Q: What does PBE0-D3(BJ)//ωB97X-D3(BJ) give for the gas-phase protolysis Ti(N(CH3)2)4 + CH3OH → Ti(N(CH3)2)3(CH3O) + HN(CH3)2 (remark: the same calculation in ωB97M-V missed its lab check on transition metals' reaction enthalpies)?
A: The reaction enthalpy ΔH_r (298 K) is -59.3 kJ/mol.

Task: estimate the r2SCAN-D4//PBE0-D3(BJ) result for the gas-phase reaction MoOCl2 → MoCl2 + O (remark: not checked against measurements).
Answer: heat of reaction, ΔH, at 298 K 658.9 kJ/mol

Task: estimate the PBE0-D3(BJ)//ωB97X-D3(BJ) result for the homogeneous gas reaction MoO2Br2 + SiCl2 → MoO2(SiBrCl2)Br (bond insertion) (remark: the same calculation in ωB97M-V missed its lab check on transition metals' reaction enthalpies; a species has a lower, rearranged form).
Answer: reaction enthalpy ΔH_r (298 K) -121.3 kJ/mol

Task: estimate the ωB97M-V//PBE0-D3(BJ) result for the gas-phase reaction NiCp2 → NiCp + Cp (remark: not checked against measurements; unsure, as CCSD(T) disagrees).
Answer: heat of reaction, ΔH, at 298 K 333.9 kJ/mol